DFT results

The band of the Si-O stretch of OH bonded to Si (mixed with the bend of OH bonded to Si; motion of the slab's own bonds; the higher in wavenumber of 2 such; 2 modes per cell) at the reacting site after the step O-SiMe3* + AlMe2(OiPr) → O-AlMe(OiPr)* + SiMe4 (earlier: SiMe3(NMe2) binds at O-H and loses NMe2 as HNMe2) on α-cristobalite SiO₂(101) surface with 4.9 single silanol groups per nm² (supercell cross-section 1.6 nm²) was studied in r2SCAN+rVV10 (remark: such values missed their lab check in r2SCAN+rVV10; the product may have lower forms), where its intensity-weighted harmonic frequency ΣI_iω_i/ΣI_i equals 990 cm-1 and its harmonic freq. (deuterated, H → D) equals 874 cm-1.